DFT results

Within r2SCAN+SOC, TiSb3P (Pm) (+3% uniaxial strain along [010]) is found to have an electronic DOS in a window of about ±0.2 eV centered on the Fermi energy of 0.648 states/eV per atom.
YTi2N3 (I4/mmm) (+2% biaxial strain in the (001) plane) was studied in LDA (remark: doubtful: the average over energy may be far from the value at the Fermi level itself, and can even change the other way), where its electronic DOS in a window of about ±0.2 eV centered on the Fermi energy equals 0.425 states/eV per atom.
Within HSE06, Ta4Pt5Pd (P4/mmm) (+4.5% uniaxial strain along [100]) is found to have an electronic DOS in a window of about ±0.2 eV centered on the Fermi energy of 0.566 states/eV per atom and a uniaxial normal stress (compression negative) of 11.89 GPa.
Ti5WRu4 (P4/mmm) (at 4 GPa) was studied in r²SCAN, where its electronic DOS in a window of about ±0.2 eV centered on the Fermi energy equals 0.408 states/eV per atom.